First-principles data

Crystal	Symmetry	Method	Remark	Result
Ti2Nb2C3 (titanium niobium carbide)	C2/m	r2SCAN	-	elongation of the crystal's equilibrium form 1.07; degree of flatness of the equilibrium particle shape 1.048; dominant facet family's share of the equilibrium crystal shape (ECS) area 63 %; Wulff-averaged surface energy 2.13 J/m2; energy of formation for a particle 5 nanometres in size -0.584 eV atom⁻¹; sphericity of the Wulff shape 0.83
pyrochlore Cr2Y2O7	-	r2SCAN	-	elongation of the crystal's equilibrium form 1.07; degree of flatness of the equilibrium particle shape 1; dominant facet family's share of the equilibrium crystal shape (ECS) area 44 %; Wulff-averaged surface energy 1.01 J/m2; energy of formation for a particle 5 nanometres in size -2.876 eV atom⁻¹; sphericity of the Wulff shape 0.914
RbNpO3	Pm-3m	r2SCAN+rVV10	-	elongation of the crystal's equilibrium form 1; degree of flatness of the equilibrium particle shape 1; Wulff-averaged surface energy 0.81 J/m2; energy of formation for a particle 5 nanometres in size -2.876 eV atom⁻¹
AlBiTeO6	P312	r2SCAN+rVV10	-	elongation of the crystal's equilibrium form 1; degree of flatness of the equilibrium particle shape 1.2; dominant facet family's share of the equilibrium crystal shape (ECS) area 34 %; Wulff-averaged surface energy 1.20 J/m2; energy of formation for a particle 5 nanometres in size -1.781 eV atom⁻¹; sphericity of the Wulff shape 0.942
Tm3Co2Si7 (thulium cobalt silicide)	Cmmm	r2SCAN	-	elongation of the crystal's equilibrium form 1.09; degree of flatness of the equilibrium particle shape 1.002; Wulff-averaged surface energy 1.31 J/m2; energy of formation for a particle 5 nanometres in size -0.469 eV atom⁻¹; sphericity of the Wulff shape 0.92
Rb2Sn(OH)6	R-3	r2SCAN+rVV10	-	elongation of the crystal's equilibrium form 1; degree of flatness of the equilibrium particle shape 1.24; dominant facet family's share of the equilibrium crystal shape (ECS) area 56 %; Wulff-averaged surface energy 0.36 J/m2; energy of formation for a particle 5 nanometres in size -1.449 eV atom⁻¹; sphericity of the Wulff shape 0.87
intermetallic ScRu2Sn	Fm-3m	r2SCAN+rVV10	with most of the surface rearranged	elongation of the crystal's equilibrium form 1; degree of flatness of the equilibrium particle shape 1; dominant facet family's share of the equilibrium crystal shape (ECS) area 57 %; Wulff-averaged surface energy 2.167 J/m2; energy of formation for a particle 5 nanometres in size -0.284 eV atom⁻¹; sphericity of the Wulff shape 0.96
V3GaC	Cmcm	r2SCAN	-	elongation of the crystal's equilibrium form 1.05; degree of flatness of the equilibrium particle shape 1.162; dominant facet family's share of the equilibrium crystal shape (ECS) area 40 %; Wulff-averaged surface energy 2.43 J/m2; energy of formation for a particle 5 nanometres in size -0.248 eV atom⁻¹; sphericity of the Wulff shape 0.92
LaAg2Si2 (lanthanum silver silicide)	I4/mmm	r2SCAN	-	elongation of the crystal's equilibrium form 1; degree of flatness of the equilibrium particle shape 1.065; dominant facet family's share of the equilibrium crystal shape (ECS) area 37 %; Wulff-averaged surface energy 1.18 J/m2; energy of formation for a particle 5 nanometres in size -0.307 eV atom⁻¹; sphericity of the Wulff shape 0.95
Ti3Zn3O (titanium zinc oxide)	Fd-3m	r2SCAN	-	elongation of the crystal's equilibrium form 1; degree of flatness of the equilibrium particle shape 1; dominant facet family's share of the equilibrium crystal shape (ECS) area 40 %; Wulff-averaged surface energy 1.871 J/m2; energy of formation for a particle 5 nanometres in size -0.843 eV atom⁻¹; sphericity of the Wulff shape 0.98
intermetallic LaCu3	Pnma	r2SCAN	-	elongation of the crystal's equilibrium form 1.08; degree of flatness of the equilibrium particle shape 1.02; dominant facet family's share of the equilibrium crystal shape (ECS) area 22 %; Wulff-averaged surface energy 1.138 J/m2; energy of formation for a particle 5 nanometres in size 0.012 eV atom⁻¹; sphericity of the Wulff shape 0.96
tetragonal InTlTe2	-	r2SCAN+rVV10	-	elongation of the crystal's equilibrium form 1.86; degree of flatness of the equilibrium particle shape 1; dominant facet family's share of the equilibrium crystal shape (ECS) area 38 %; Wulff-averaged surface energy 0.37 J/m2; energy of formation for a particle 5 nanometres in size -0.376 eV atom⁻¹; sphericity of the Wulff shape 0.92
intermetallic Ti6Co5Cu	Immm	r2SCAN	-	elongation of the crystal's equilibrium form 1; degree of flatness of the equilibrium particle shape 1.01; Wulff-averaged surface energy 2.20 J/m2; energy of formation for a particle 5 nanometres in size -0.096 eV atom⁻¹; sphericity of the Wulff shape 0.92
VNiSi (vanadium nickel silicide)	Pnma	r2SCAN	-	elongation of the crystal's equilibrium form 1; degree of flatness of the equilibrium particle shape 1.02; dominant facet family's share of the equilibrium crystal shape (ECS) area 39 %; Wulff-averaged surface energy 2.364 J/m2; energy of formation for a particle 5 nanometres in size -0.390 eV atom⁻¹; sphericity of the Wulff shape 0.95
kappa-phase CoMo4Hf9	-	r2SCAN+rVV10	-	elongation of the crystal's equilibrium form 1.01; degree of flatness of the equilibrium particle shape 1; Wulff-averaged surface energy 2.58 J/m2; energy of formation for a particle 5 nanometres in size 0.233 eV atom⁻¹; sphericity of the Wulff shape 0.98
intermetallic La7Ir3	P63mc	r2SCAN	-	elongation of the crystal's equilibrium form 1.01; degree of flatness of the equilibrium particle shape 1; dominant facet family's share of the equilibrium crystal shape (ECS) area 39.3 %; Wulff-averaged surface energy 0.84 J/m2; energy of formation for a particle 5 nanometres in size -0.443 eV atom⁻¹; sphericity of the Wulff shape 0.96
In2Cr3O8 (indium chromium oxide)	C2/m	r2SCAN+rVV10	-	elongation of the crystal's equilibrium form 1.062; degree of flatness of the equilibrium particle shape 1.01; dominant facet family's share of the equilibrium crystal shape (ECS) area 31 %; Wulff-averaged surface energy 1.47 J/m2; energy of formation for a particle 5 nanometres in size -2.055 eV atom⁻¹; sphericity of the Wulff shape 0.93
La5Mo2O12 (lanthanum molybdenum oxide)	C2/m	r2SCAN	-	elongation of the crystal's equilibrium form 1.29; degree of flatness of the equilibrium particle shape 1.225; dominant facet family's share of the equilibrium crystal shape (ECS) area 56 %; Wulff-averaged surface energy 0.90 J/m2; energy of formation for a particle 5 nanometres in size -3.146 eV atom⁻¹; sphericity of the Wulff shape 0.88
K3Os2O8	C2/m	r2SCAN	-	elongation of the crystal's equilibrium form 1.1; degree of flatness of the equilibrium particle shape 1.013; dominant facet family's share of the equilibrium crystal shape (ECS) area 26 %; Wulff-averaged surface energy 0.24 J/m2; energy of formation for a particle 5 nanometres in size -1.438 eV atom⁻¹; sphericity of the Wulff shape 0.93
intermetallic Sc4IrIn3	P4/mmm	r2SCAN+rVV10	-	elongation of the crystal's equilibrium form 1.08; degree of flatness of the equilibrium particle shape 1; Wulff-averaged surface energy 1.38 J/m2; energy of formation for a particle 5 nanometres in size -0.469 eV atom⁻¹; sphericity of the Wulff shape 0.93
intermetallic YMg8Cu4	I4/mmm	r2SCAN+rVV10	-	elongation of the crystal's equilibrium form 1; degree of flatness of the equilibrium particle shape 1; dominant facet family's share of the equilibrium crystal shape (ECS) area 22 %; Wulff-averaged surface energy 1.159 J/m2; energy of formation for a particle 5 nanometres in size 0.088 eV atom⁻¹; sphericity of the Wulff shape 0.98
hexagonal ZrO	-	r2SCAN+rVV10	-	elongation of the crystal's equilibrium form 1; degree of flatness of the equilibrium particle shape 1.118; dominant facet family's share of the equilibrium crystal shape (ECS) area 57 %; Wulff-averaged surface energy 1.98 J/m2; energy of formation for a particle 5 nanometres in size -2.769 eV atom⁻¹; sphericity of the Wulff shape 0.93
SrCuO2 (strontium copper oxide)	Cmcm	r2SCAN	-	elongation of the crystal's equilibrium form 1.1; degree of flatness of the equilibrium particle shape 1; dominant facet family's share of the equilibrium crystal shape (ECS) area 54 %; Wulff-averaged surface energy 0.789 J/m2; energy of formation for a particle 5 nanometres in size -1.844 eV atom⁻¹; sphericity of the Wulff shape 0.87
telluronevskite (Bi3TeSe2)	P-3m1	r2SCAN+rVV10	-	elongation of the crystal's equilibrium form 1; degree of flatness of the equilibrium particle shape 2.98; dominant facet family's share of the equilibrium crystal shape (ECS) area 60 %; Wulff-averaged surface energy 0.29 J/m2; energy of formation for a particle 5 nanometres in size -0.229 eV atom⁻¹; sphericity of the Wulff shape 0.73